Simulation summary

At the SevenNet-0 (machine-learned potential) level, In2Tl2Al3Bi7 (space group R3m) shows a frequency of the lowest Γ-point optical mode (negative values denote imaginary frequencies) of 10.70 1/cm.

According to OFR2, Ag4SiCSe6 (space group Pm) (remark: doubtful: it includes the strain energy of another functional's geometry) has an enthalpy of formation of 0.08 eV/atom.

At the GAM level, BaHfPb2O6 (space group F-43m) shows a calculated minimum direct band gap of 1.978 eV.

At the PET-OMat-S (machine-learned potential) level, Zr2Co2Li (space group Immm) shows a bulk modulus B0 of 108 GPa.

At the EV93 level, C10H8BrN3O2 (space group P21/m) shows a calculated minimum direct band gap of 2.508 eV.

At the DFT-HSE06 level, Cd5SSeTe3 (space group R3m) (ordered R3m structure with 21% unlike-atom pairs) shows a calculated band gap of 1.00 eV.

According to DFT-HSE06, Mg3S2Se (space group Imm2) has a calculated band gap of 3.93 eV.

According to PBEsol+DMFT, Ir8Co (space group I4/mmm) has a largest persistent d-electron local moment in the paramagnet of 0.318 μ_B, a largest instantaneous d-electron local moment of 1.545 μ_B and a mass enhancement m*/m of 1.098.

According to DFT-r2SCAN, Ca2TaPt4Si3 (space group P-4m2) has a lattice parameter a of 4.135 Å, a cell length c of 10.53 Å, a calculated density of 10.38 g/cm3 and a ⟨dNN⟩ of 2.589 Å.

According to rVV10, Fe6Co (space group R-3m) (at 1.5 gigapascals) has an atomic volume of 11.5 A^3/atom.

At the PET-OMat-S (machine-learned potential) level, CeYNi2Bi2 (space group P-4m2) shows a Hill shear modulus of 43.68 GPa, an E_VRH of 110.2 GPa, a C11 of 132.1 GPa, a C12 of 61.96 GPa, a C13 of 36.33 GPa and a C33 of 160.1 GPa.

At the DFT-HSE06 level, Ir2NiCuAl4 (space group Amm2) shows an atomic volume of 13.0 A^3/atom.

According to DFT-HSE06, Ge2Bi2Se5 (space group Cm) has an atomic volume of 28.0 A^3/atom.

According to PET-OMat-S (machine-learned potential), Ag7Pd2 (space group I4/mmm) has an atomic volume of 17.2 A^3/atom.

According to vdW-DF-cx, LiSeO2F (space group P21/m) has an atomic volume of 13.5 A^3/atom.

At the PBEsol+U level, Li14Mn2O9 (space group P-3) (under biaxial strain of +3% in the (0001) plane, other dimensions fixed) shows a maximum local spin moment of 4.481 μ_B.